Crystal, Symmetry, System, Functional, Remark, Result
Cr3 Cu2 S8 Ta1, P2/m, "substitutional Ti on the Cr site (TiCr) (site 2 of 2), 1 in 6", r²SCAN, not the ground state, density of states within about 0.4 eV of the Fermi level 0.197 states/eV per atom; spin polarisation near the Fermi level -66.16 %; net spin moment of the cell 14 μB; largest spin moment on one atom 2.866 μB
Au2Al, Cmc21, "neutral Au vacancy (9-fold site), 36-atom cell", GGA-PBEsol, -, density of states within about 0.4 eV of the Fermi level 0.295 states/eV per atom
Ba2 F2 Fe2 O1 S2, I4/mmm, -, WC, -, density of states within about 0.4 eV of the Fermi level 0.365 states/eV per atom; spin polarisation near the Fermi level -70.01 %; largest spin moment on one atom 3.475 μB
Ca2 Cu4 Ge3 Pt1, P4̄m2, "neutral Ge vacancy (VGe) (4-fold site), 30-atom cell", GGA-PBEsol, -, density of states within about 0.4 eV of the Fermi level 0.409 states/eV per atom
"iron(II,III) oxide (Fe₃O₄)", I4₁/amd, "substitutional Os on the Fe site (OsFe) (6-fold site), 1 in 12", r²SCAN+rVV10, -, density of states within about 0.4 eV of the Fermi level 0.488 states/eV per atom; spin polarisation near the Fermi level -95.82 %; net spin moment of the cell 52 μB; largest spin moment on one atom 3.941 μB
Mg1 Ti1 Zn2, P4/mmm, "neutral Mg vacancy (VMg), 32-atom cell", HSE, -, density of states within about 0.4 eV of the Fermi level 0.401 states/eV per atom
Li14MnCuO9, P3, "neutral Li vacancy (site 4 of 6), 25-atom cell", HSE, -, density of states within about 0.4 eV of the Fermi level 0.033 states/eV per atom; spin polarisation near the Fermi level 48.72 %; net spin moment of the cell 3 μB; largest spin moment on one atom 2.479 μB
MgMnAu14, P4/mmm, "neutral H interstitial, 32-atom cell", r²SCAN, -, density of states within about 0.4 eV of the Fermi level 0.291 states/eV per atom; spin polarisation near the Fermi level -8.36 %; net spin moment of the cell 9.189 μB; largest spin moment on one atom 4.451 μB
Ti5In2N3, R-3m, "Pb substituting for In, 1 in 8", r²SCAN-L, -, density of states within about 0.4 eV of the Fermi level 0.552 states/eV per atom
NbPd6Zn, P4/mmm, "neutral Nb-on-Zn antisite, 32-atom cell", AM05, -, density of states within about 0.4 eV of the Fermi level 0.340 states/eV per atom
Nb2 Ru1 Zr2, R3m, -, GGA-PBEsol, -, density of states within about 0.4 eV of the Fermi level 0.964 states/eV per atom; energy of mixing from Zr4Ru and Nb4Ru in the R-3m structure 62.69 meV/atom
Ag1 Au2 Pd1 Sn16, P2, -, GGA-PBEsol, -, density of states within about 0.4 eV of the Fermi level 0.406 states/eV per atom; energy of mixing from PdAuSn8 and AgAuSn8 in the P2/c structure -0.392 meV/atom
TaNb2W8, C2/m, -, r²SCAN, -, density of states within about 0.4 eV of the Fermi level 0.404 states/eV per atom
Fe4 Ti1 Zn1, F4̄3m, -, r²SCAN+rVV10, doubtful, density of states within about 0.4 eV of the Fermi level 0.765 states/eV per atom; spin polarisation near the Fermi level -43.52 %; largest spin moment on one atom 2.426 μB
Ge1 Pt2 Si1 Ti2, P4mm, -, GGA-PBEsol, -, density of states within about 0.4 eV of the Fermi level 0.523 states/eV per atom
TiCu2Al, Fm-3m, -, r²SCAN+SOC, -, density of states within about 0.4 eV of the Fermi level 0.406 states/eV per atom
Au3 Bi2 Mg8, Cmmm, -, mBEEF, -, density of states within about 0.4 eV of the Fermi level 0.274 states/eV per atom
C3 N3 Nb2 Zr4, C2/m, -, r²SCAN+rVV10, -, density of states within about 0.4 eV of the Fermi level 0.248 states/eV per atom
Co1 Rh2 Sc4 Zn1, R3̄m, "substitutional Ag on the Rh site (AgRh), 1 in 8", GGA-PBEsol, -, density of states within about 0.4 eV of the Fermi level 0.559 states/eV per atom
4Hb-TaS2, P63/mmc, "Pd substituting for Ta (site 1 of 2), 1 in 12", HSE06+D3(BJ), -, density of states within about 0.4 eV of the Fermi level 0.383 states/eV per atom
Ag2 Mg1 Zn1, P4/mmm, -, WC, -, density of states within about 0.4 eV of the Fermi level 0.247 states/eV per atom
La1 Pd4 Zn8, C2/m, "substitutional Cd on the Zn site (CdZn) (14-fold site), 1 in 16", GGA-PBEsol, -, density of states within about 0.4 eV of the Fermi level 0.459 states/eV per atom
Fe1 Ni1 Si2 Zr1, I4̄m2, -, PBEsol+SOC, -, density of states within about 0.4 eV of the Fermi level 0.632 states/eV per atom
Ag1 Al4 Cu3 Pt2 Rh2 Ti4, I4̄2m, -, r²SCAN-L, -, density of states within about 0.4 eV of the Fermi level 0.574 states/eV per atom